Computed values

When MgPd2Pt (Fm-3m) is calculated with r²SCAN, the g(EF) is 0.38 per eV per atom.
We ran r²SCAN on Zr6NiGa2 (P-62m) and found that its g(EF) is 1.07 per eV per atom.
We ran r²SCAN on Fe3Sn2 (Pnma) and found that its g(EF) is 0.45 per eV per atom.
When Ca7Sn2GeN2 (Cmmm) is calculated with r²SCAN, the g(EF) is 0.079 per eV per atom.
When Rh2Ga2Ge (P-3m1) is calculated with r²SCAN, the g(EF) is 0.45 per eV per atom.
When La6AuZn5 (Immm) is calculated with r²SCAN, the g(EF) is 0.96 per eV per atom.
When Sc6PTe5 (C2/m) is calculated with r²SCAN, the g(EF) is 0.54 per eV per atom.
When MnCoRhGa (F-43m) is calculated with r²SCAN, the g(EF) is 0.26 per eV per atom.